At the r2SCAN level, an In atom (neighbours O at 2.01, 2.03, 2.05 and 2.14 Å; nearest metal Zn at 2.86 Å; 2.47 Å from the defect) at an O vacancy (charge +2; the missing O was bonded to 1 In, 1 Ga and 2 Zn; nearest metals Zn at 2.1 Å, Zn at 2.3 Å, In at 2.5 Å, Zn at 3.0 Å and Ga at 3.1 Å) in a-InGaZnO₄ obtained at a quenching rate of 3 K ps⁻¹ (remark: not checked against measurements; a learned potential made the glass; includes a lasting rearrangement of the glass; without the cell's charged background, about 0.2 eV higher per unit of positive charge; with the core hole its sign may differ) shows an In 1s binding energy shift without final-state effects, relative to the In average in the defect-free film of 0.36 eV and a defect-induced initial-state shift in the In 1s binding energy of the same atom of 0.59 eV.